First-principles data

Calculations on the dissociation of adsorbed CH3CH(CH3)NC(CH3)NC(CH2)CH3 into adsorbed CH3CH(CH2)NC(CH3)NC(CH2)CH3 and H on Cu(111) with optB88-vdW//rev-vdW-DF2 (remark: not checked against measurements) yield a reaction energy (each species adsorbed separately) of 0.77 eV.
Calculations on the reaction N-H* + SiMe2(tBu)(NMe2) → N-SiMe2(tBu)* + HNMe2 (SiMe2(tBu)(NMe2) = (tert-butyl)(dimethylamino)dimethylsilane) on non-crystalline Si3N4 with 4.3 surface NH2 and 4.3 surface NH per square nanometer (10 Pa gas pressure, 1.16 nm² cell) with transition-state theory on ωB97M-V//r²SCAN+rVV10 (remark: r2SCAN+rVV10 missed its lab check on sticking probabilities; its edge-sharing tetrahedra may be unusually reactive; one patch of a glass that a learned potential made; the slab has a lower form) yield a Arrhenius activation energy of the reaction from the adsorbed state (250 °C) of 1.63 eV, a log10 of the rate constant of the reaction from the adsorbed state in s⁻¹ (250 °C) of -4.6, a log10 of the reverse rate constant in s⁻¹ (250 °C) of -6.5 and a log10 of the reaction probability per collision (250 °C) of -16.4.
Calculations on an O atom (bonded to 1 In, 1 Ga and 2 Zn at 1.89 to 2.16 Å) in a-In–Ga–Zn–O with cation ratio In:Ga:Zn = 1:1:2 (defect-free, melt-quenched sample 5) with r²SCAN with semicore states (remark: such values missed their lab check; a learned potential made the glass) yield a quadrupole coupling C_Q of ¹⁷O of -2.46 MHz.
Calculations on the bond-breaking step CH3OH* → CH2OH* + H* on fluorine-precovered iridium (111), 3.9 F nm⁻² (in-plane cell area 1.03 nm²) with harmonic transition-state theory on optB88-vdW//rev-vdW-DF2 (remark: the same calculation in rev-vdW-DF2 missed its lab check on clean surfaces' barriers; any barrier to entering the layer is left out) yield a log10 of the reaction probability per collision from the gas (300 °C, if the layer doesn't block it) of 0.0.